Simulation summary

Q: What does DFT-PBEsol give for Sb on Ni's site in NiSi (Pnma) (remark: not checked against measurements)?
A: The defect formation energy relative to the lowest-energy Sb site at the Ni-rich limit where a native defect becomes spontaneous is 4.67 eV, the defect formation energy relative to the lowest-energy Sb site at the Si-rich limit where a native defect becomes spontaneous is 0.54 eV and the relative formation energy of Sb (most stable site = 0) at chemical potentials midway between the two limits is 2.61 eV.

Task: estimate the r2SCAN+rVV10 result for the reaction HfCp(OMe)3 → Hf(C5H5)(OMe)2* + OMe* (HfCp(OMe)3 = (cyclopentadienyl)trimethoxohafnium) on OH-covered wurtzite CoO(0001) (5.7 bridging OH/nm²) as a model for the native oxide on Co (lateral cell area: 1.40 nm²) (remark: other bonds change too; the saddle may be that of another motion).
Answer: d_TS(Hf–O) of the bond formed in the reaction 1.88 Å, d_TS(O–Co) of the bond formed in the reaction 1.87 Å, d_TS(Hf–O) of the bond cleaved in the reaction 4.34 Å and lower bound on ν_imag of the transition state 56 cm^-1

Task: estimate the LAK on r2SCAN geometries result for a Zn atom (bonded to 3 O; to 4 O without the defect; 2.53 Å from the defect) at an O vacancy holding two H (charge +2; as one H on metal and a hydroxyl; the missing O was bonded to 3 Zn; nearest metals Zn at 1.8 Å, Zn at 2.2 Å, Zn at 2.5 Å, Zn at 3.2 Å and In at 3.7 Å) in InGaZnO4 quenched into the amorphous state at 270 K ps⁻¹ (remark: such values missed their lab check; a learned potential made the glass).
Answer: ⁶⁷Zn quadrupolar coupling constant C_Q 45.8 MHz

Task: estimate the transition-state theory on r2SCAN+rVV10 result for the reaction [C6H6N]* + Mo(PhEt)2 → [C6H6N]Mo(PhEt)* + PhEt (Mo(PhEt)2 = bis(ethylbenzene)molybdenum) at a full inhibitor layer of aniline (bound by aniline → C6H6N* + ½ H2; 4.5 per nm²) on clean TiN(100) surface (1.78 nm² periodic slab, gas held at 10 Pa) (remark: not checked against measurements; a structure isn't fully relaxed; from a constrained structure, not a true saddle; the final products' energy is unknown; with estimated vibrations).
Answer: log₁₀ of the net reaction rate per surface site (s⁻¹) at 150 °C, side reactions ignored -67.6, log₁₀ of the net reaction rate per surface site (s⁻¹) at 250 °C, side reactions ignored -55.0 and log₁₀ of the net reaction rate per surface site (s⁻¹) at 350 °C, side reactions ignored -46.5

Task: estimate the r2SCAN+rVV10 result for the reaction CH3* → CH3(g) (desorption of a radical) at a surface C atom at a step's edge on otherwise H-passivated 4H-SiC(0001) surface with bilayer-high steps (next to an H-covered C atom, in-plane cell area 2.62 nm²) (remark: not checked against measurements).
Answer: reaction energy for desorption 3.20 eV

Q: What does scalar-relativistic ωB97M-V give for the Li + Xe system (two neutral atoms in free space) (lowest state found, E(AB) − E(A) − E(B)) (remark: not checked against measurements)?
A: The interatomic potential energy U(r) at r = 0.8 Å is 97.81 eV, the interatomic potential energy U(r) at r = 0.9 Å is 66.40 eV, the interatomic potential energy U(r) at r = 1 Å is 46.78 eV, the interatomic potential energy U(r) at r = 1.1 Å is 33.71 eV, the interatomic potential energy U(r) at r = 1.2 Å is 24.49 eV and the interatomic potential energy U(r) at r = 1.3 Å is 17.76 eV.

Task: estimate the HISS result for missing O atom near the interface of amorphous HfO2 with amorphous InGa3Zn2O8 (at a depth of 5.5 Å in amorphous HfO2 from interface 2, 4-fold coordinated by Hf) (remark: one site in one model; a nearby site is lower; a lower state of another sort isn't counted; a lower structure may be missing; the same calculation in HSE06 missed its lab check).
Answer: Fermi level above the amorphous InGa3Zn2O8 VBM at which charge states +2 and +1 have equal formation energy 3.58 eV

Q: What does harmonic transition-state theory on rev-vdW-DF2 give for the reaction Rh(CH2CHCH2)2* → Rh(CH2CHCH2)(CH2CHCH)* + H* on Rh(111) (remark: this method missed its lab check on barriers)?
A: The log10 of the forward rate constant in s⁻¹ at 200 °C is 9.9, the log10 of the forward rate constant in s⁻¹ at 300 °C is 10.4, the log10 of the forward rate constant in s⁻¹ at 400 °C is 10.7 and the log10 of the reverse rate coefficient in s⁻¹ per surface site at 300 °C, for unit coverages of the reacting species is 5.6.